First-principles data

Sn₄GeS₄Se (Cm, #8), indium incorporated on the tin sublattice (site 1 of 4), substituted fraction x = 1/12 | PBEsol (remark: doubtful) | substitution energy E_sub 0.24 eV
La₂PtCu₃Al₄ (P4̄m2, #115), cadmium incorporated on the aluminum sublattice (site 2 of 3), substituted fraction x = 1/16 | rev-vdW-DF2 (remark: doubtful: it includes the strain energy of another functional's geometry) | substitution energy E_sub 0.74 eV
Ni₂AgAl₃ (P3m1, #156), cobalt incorporated on the nickel sublattice (6-fold site), substituted fraction x = 1/8 | MS-PBEl (remark: doubtful: it includes the strain energy of another functional's geometry) | substitution energy E_sub 0.37 eV
Ca₆PdAu₅ (C2/m, #12), strontium incorporated on the calcium sublattice (next to 6 Au and 2 Pd), substituted fraction x = 1/18 | PET-MAD-S 1.6 (machine-learned potential) | substitution energy E_sub 0.21 eV
CdAlSbTe (R3m, #160), zinc incorporated on the cadmium sublattice, substituted fraction x = 1/7 | GAM | substitution energy E_sub 0.06 eV
HgZn₂Se₃ (Cc, #9), sulfur incorporated on the selenium sublattice (site 2 of 3), substituted fraction x = 1/18 | HSE06 (remark: doubtful: it includes the strain energy of another functional's geometry) | substitution energy E_sub -0.04 eV
Yb₂CdS₄ (I4₁/amd, #141), indium incorporated on the cadmium sublattice, substituted fraction x = 1/4 | MACE-MPA-0 (machine-learned potential) | substitution energy E_sub -1.42 eV
Al₂CO (I4̄2d, #122), sulfur incorporated on the oxygen sublattice, substituted fraction x = 1/8 | TM | substitution energy E_sub 4.12 eV
LiCuGa₂Se₄ (I4̄2m, #121), silicon incorporated on the gallium sublattice, substituted fraction x = 1/10 | r2SCAN | substitution energy E_sub 2.00 eV
MgLa₂Y (C2/m, #12), cadmium incorporated on the magnesium sublattice, substituted fraction x = 1/8 | PET-OMAD-S (machine-learned potential) | substitution energy E_sub -0.87 eV
TiAl₂ (P6₃/mmc, #194), manganese incorporated on the titanium sublattice, substituted fraction x = 1/12 | r2SCAN+rVV10 | substitution energy E_sub 1.20 eV
ordered ZnS₀.₆₂₅Se₀.₃₇₅ (Pmm2, #25), aluminum incorporated on the zinc sublattice (site 4 of 5), substituted fraction x = 1/16 | HSE06 (remark: doubtful: it includes the strain energy of another functional's geometry) | substitution energy E_sub 1.44 eV